DFT results

## Ag₄MgCdGe₂Te₈ (P4̄, no. 81), temperature: 300
r2SCAN meta-GGA results
r2SCAN Boltzmann-transport lattice thermal conductivity κl along the best-conducting direction at 300 K: 0.99 W/m-K
r2SCAN-BTE orientationally averaged lattice thermal conductivity at 300 K in the isotopically pure limit: 0.97 W/m-K
τ_4ph⁻¹/τ_tot⁻¹ for heat-carrying modes (r2SCAN-BTE, T = 300 K): 22.1 %
r2SCAN BTE mean free path Λ50 at 50% thermal conductivity accumulation at 300 K: 71.3 nm
κph,a (300 K, r2SCAN BTE): 0.99 W/m-K
κ_lat,b (300 K, BTE, r2SCAN): 0.99 W/m-K

## ScAsSe3 (R3m), temperature: 300
r2SCAN+rVV10 results
r2SCAN Boltzmann-transport lattice thermal conductivity κl along the best-conducting direction at 300 K: 2.84 W/m-K
r2SCAN-BTE orientationally averaged lattice thermal conductivity at 300 K in the isotopically pure limit: 2.21 W/m-K
τ_4ph⁻¹/τ_tot⁻¹ for heat-carrying modes (r2SCAN-BTE, T = 300 K): 10.0 %
r2SCAN BTE mean free path Λ50 at 50% thermal conductivity accumulation at 300 K: 22.0 nm
κph,a (300 K, r2SCAN BTE): 2.84 W/m-K
κ_lat,b (300 K, BTE, r2SCAN): 2.84 W/m-K